compound & case & theory & spin density integrated over the atom's Voronoi cell [electrons] & s-orbital spin population in the atom's PAW sphere [electrons] & p-orbital spin population in the atom's PAW sphere [electrons] & integrated d spin density inside the atomic PAW sphere [electrons] \\
\hline
c-silicon & nearest-neighbor $\mathrm{Au_{Si}}$–$\mathrm{H_{i}}$ pair, charge -1, spin 1/2, about C1 symmetry, nucleus: Si with 4 Si at 2.36 to 2.37 Å, 7.72 Å from the atom with the most spin & HSE06 & 0.032 & 0.003 & 0.012 & 0.001 \\